Simulation summary

epsilon-triiron nitride by r2SCAN (remark: doubtful) => E_f -0.01 eV/atom
TaMoCu3Ni3 (P3m1), 2 + 2 superlattice by MS-B86bl (remark: doubtful: it includes the strain energy of another functional's geometry) => E_f 0.08 eV/atom
HfTi2AlN (Cmcm) by r2SCAN+SOC (remark: doubtful: it includes the strain energy of another functional's geometry) => E_f -1.08 eV/atom
FePtAuCu (I-4m2) by SevenNet-l3i5 (machine-learned potential) => E_f -0.12 eV/atom
rhombohedral Ca2Ir3Pb (R-3m) by PBEsol => E_f -0.23 eV/atom
cubic Zr6PtPd (Pm-3) by PET-OMat-S (machine-learned potential) => E_f -0.43 eV/atom
tetragonal ZrTiGe (P4/nmm) by rMS-RPBEl (remark: doubtful: it includes the strain energy of another functional's geometry) => E_f -0.80 eV/atom
monoclinic CaBiSbO4 (C2/m), 2/2 SL by r2SCAN (remark: doubtful: it includes the strain energy of another functional's geometry) => E_f -1.91 eV/atom
tetragonal ScSeF (P4/nmm) by HSE06 => E_f -2.77 eV/atom
hexagonal NpGa2 (P6/mmm) by MACE-MPA-0 (machine-learned potential) (remark: doubtful: it relaxed to a cell whose proportions differ from the given one's by over 8%) => E_f -0.18 eV/atom
orthorhombic LaNiSnGe (Cmcm) by LDA (remark: doubtful: it includes the strain energy of another functional's geometry) => E_f -0.76 eV/atom
rhombohedral Ca4Co3Ir3Pb2 (R-3m), 1/1 SL by BEEF-vdW (remark: doubtful: it includes the strain energy of another functional's geometry) => E_f -0.03 eV/atom